First-principles data

crystal & space group & case & theory & result \\
\hline
antiperovskite Mn3PtN & Pm-3m & - & r2SCAN + SOC & Mn orbital moment for magnetization along the c axis 0.007 μ_B; Mn orbital moment for magnetization along the a axis 0.010 μ_B \\
monoclinic BaTe4O9 & C2/c & vanadium at the Te position, 8f site at (0.11, 0.17, 0.28) & r2SCAN with HSE06 band edges & (2−/3−) CTL above the VBM 3.80 eV; (2−/3−) CTL below the CBM 0.50 eV \\
WMoS4 & P-6m2 & - & HSE06 + SOC & intrinsic conductivity per unit relaxation time (σ/τ) at T = 600 K 1.5e-05 ×10¹⁸ per Ω m s \\
tetragonal GdIrBN & P4/nmm & - & DFT (r2SCAN) & Ir quadrupolar coupling magnitude 881 MHz; Ir NQR frequency ν_NQR (highest line) 440 MHz; boron electric field gradient (Vzz) -0.97 ×10²¹ V/m²; B quadrupolar coupling magnitude 0.953 MHz; B NQR frequency ν_NQR (highest line) 0.476 MHz \\
monoclinic HfNbPt4 & C2/m & - & DFT (r2SCAN) & EFG asymmetry parameter η at the Hf site 0.09 \\
rhombohedral BaOsF6 & R-3 & Os-189 Moessbauer spectrometry & DFT (r2SCAN) & nuclear quadrupole coupling constant of osmium -37.33 mm/s; osmium electric field gradient (Vzz) -52.4 ×10²¹ V/m²; EFG asymmetry parameter η at the Os site 0.00 \\
tetragonal Sc4Co3Ni & P4/mmm & - & r2SCAN + SOC & MCA constant -0.010 MJ/m³; magnetic anisotropy energy (MAE) -0.0027 meV per magnetic atom \\
tetragonal Sr5Ag2Zn & I4/mcm & - & DFT (r2SCAN) & silver electric field gradient (Vzz) -4.58 ×10²¹ V/m²; EFG asymmetry parameter η at the Ag site 0.27; zinc electric field gradient (Vzz) -0.46 ×10²¹ V/m²; EFG asymmetry parameter η at the Zn site 0.00; Zn quadrupolar coupling magnitude 1.36 MHz; Zn NQR frequency ν_NQR (highest line) 0.409 MHz \\